Q: What does GFN1-xTB (tight binding) give for GeSi2N4 [R3m, rhombohedral] (-1.2% uniaxial strain parallel to [1-100])?
A: The total energy per atom referenced to zero strain is 1.689 meV per atom and the applied uniaxial stress (σ > 0 for tension) is -4.857 GPa.